Computed values

monoclinic ZrO$_{2}$, fluorine–fluorine complex (F$_{O}$–F$_{i}$), charge +1, spin 1/2, on the O site with 3 Zr at a mean 2.09 Å, about C1 symmetry, nucleus: Zr with 7 O at 2.06 to 2.32 Å and 1 F at 2.18 Å, 2.24 Å from the atom with the most spin; hybrid DFT (HSE06) (remark: the isotropic part is numerically unsure by about 3 MHz; the isotropic part lacks core polarization); ⁹¹Zr hyperfine interaction tensor eigenvalue closest to zero 0.50 MHz; ⁹¹Zr hyperfine interaction tensor eigenvalue of second-largest magnitude 4.00 MHz; zirconium-91 principal hyperfine coupling (largest in magnitude) 4.60 MHz
HfZrO4 (Pc), Al on Hf's site next to Ti on Hf's site, polar orthorhombic phase, Hf and Zr in alternate (001) planes, charge 0, spin 1/2, about C1 symmetry, nucleus: Zr with 7 O at 2.05 to 2.34 Å, 3.57 Å from the atom with the most spin; hybrid DFT (HSE06) (remark: a lower, rearranged state exists; the isotropic part is numerically unsure by about 3 MHz; the isotropic part lacks core polarization); ⁹¹Zr hyperfine interaction tensor eigenvalue closest to zero 1.65 MHz; ⁹¹Zr hyperfine interaction tensor eigenvalue of second-largest magnitude 2.61 MHz; zirconium-91 principal hyperfine coupling (largest in magnitude) 2.93 MHz
HfO$_{2}$ (Pca2$_{1}$), scandium–zirconium complex (ScHf–ZrHf), charge 0, spin 1/2, about C1 symmetry, nucleus: Zr with 7 O at 2.02 to 2.29 Å, part of the defect, 3.73 Å from the atom with the most spin; hybrid DFT (HSE06) (remark: the isotropic part is numerically unsure by about 3 MHz; the electron may be partly the host's own; the isotropic part lacks core polarization); ⁹¹Zr hyperfine interaction tensor eigenvalue closest to zero 0.40 MHz; ⁹¹Zr hyperfine interaction tensor eigenvalue of second-largest magnitude 0.79 MHz; zirconium-91 principal hyperfine coupling (largest in magnitude) 0.89 MHz
bixbyite In2O3 (Ia-3), Zr on In's site next to interstitial F, charge +1, spin 1/2, on the In site with 6 O at a mean 2.19 Å, about C1 symmetry, nucleus: Zr with 6 O at 2.08 to 2.19 Å and 1 F at 2.09 Å, part of the defect, 2.14 Å from the atom with the most spin; hybrid DFT (HSE06) (remark: a lower, rearranged state exists; the isotropic part is numerically unsure by about 3 MHz; the isotropic part lacks core polarization); ⁹¹Zr hyperfine interaction tensor eigenvalue closest to zero 8.12 MHz; ⁹¹Zr hyperfine interaction tensor eigenvalue of second-largest magnitude 9.03 MHz; zirconium-91 principal hyperfine coupling (largest in magnitude) 9.70 MHz